Computed values

We ran PET-OMat-S (machine-learned potential) on Pb2Ni3 (No. 166) and found that its elastic stiffness constant C44 is 34.52 GPa, its VRH Poisson's ratio is 0.329, its longitudinal wave speed c_L in a polycrystal is 3.513 km/s, its transverse sound velocity v_t of the polycrystalline aggregate is 1.773 km/s and its Debye characteristic temperature from elastic data is 229.9 K.
When In3GaSe3S (P3m1) is calculated with MACE-MPA-0+D3(BJ) (machine-learned potential), the elastic stiffness constant C44 is 11.70 GPa and the VRH Poisson's ratio is 0.272.
We ran PET-OMat-S (machine-learned potential) on VPb2ScO6 (No. 123) and found that its elastic stiffness constant C44 is 25.24 GPa.
When Li3As (No. 194) is calculated with PET-OMat-S (machine-learned potential), the elastic stiffness constant C44 is 21.41 GPa.
When HfTi2C3 (I4/mmm) is calculated with MACE-MPA-0 (machine-learned potential), the elastic stiffness constant C44 is 171.3 GPa, the VRH Poisson's ratio is 0.189, the longitudinal wave speed c_L in a polycrystal is 8.053 km/s, the transverse sound velocity v_t of the polycrystalline aggregate is 4.989 km/s and the Debye characteristic temperature from elastic data is 733.7 K.
When VCdN2 (No. 166) is calculated with MACE-MPA-0 (machine-learned potential), the elastic stiffness constant C44 is 24.86 GPa, the VRH Poisson's ratio is 0.380, the longitudinal wave speed c_L in a polycrystal is 5.698 km/s, the transverse sound velocity v_t of the polycrystalline aggregate is 2.511 km/s and the Debye characteristic temperature from elastic data is 379.5 K.
When YHf2 (No. 166) is calculated with PET-MAD-S 1.6 (machine-learned potential), the elastic stiffness constant C44 is 37.66 GPa, the VRH Poisson's ratio is 0.213, the longitudinal wave speed c_L in a polycrystal is 3.471 km/s, the transverse sound velocity v_t of the polycrystalline aggregate is 2.097 km/s and the Debye characteristic temperature from elastic data is 235.6 K.
We ran PBE on ordered Hg0.5Zn0.5Se0.5Te0.5 (No. 160) (remark: doubtful) and found that its elastic stiffness constant C44 is 15.59 GPa, its VRH Poisson's ratio is 0.322, its longitudinal wave speed c_L in a polycrystal is 3.175 km/s, its transverse sound velocity v_t of the polycrystalline aggregate is 1.627 km/s and its Debye characteristic temperature from elastic data is 174.6 K.
When Eu2SeTe (P4/mmm) is calculated with MACE-MPA-0 (machine-learned potential), the elastic stiffness constant C44 is 18.82 GPa.
As measured, Ir (Fm-3m) has a C44 of 256 GPa (single crystal, 300 K). We ran PBE on face-centered cubic Ir and found that its elastic stiffness constant C44 is 270.8 GPa.
We ran PET-OMAD-S (machine-learned potential) on BaSrZr2O6 (P4/mmm) and found that its elastic stiffness constant C44 is 72.06 GPa, its VRH Poisson's ratio is 0.258, its longitudinal wave speed c_L in a polycrystal is 6.856 km/s, its transverse sound velocity v_t of the polycrystalline aggregate is 3.913 km/s and its Debye characteristic temperature from elastic data is 532.9 K.
We ran MACE-MPA-0 (machine-learned potential) on ordered Ti0.5Zr0.5C (No. 123) and found that its elastic stiffness constant C44 is 165.7 GPa, its VRH Poisson's ratio is 0.206, its longitudinal wave speed c_L in a polycrystal is 9.055 km/s, its transverse sound velocity v_t of the polycrystalline aggregate is 5.510 km/s and its Debye characteristic temperature from elastic data is 793.3 K.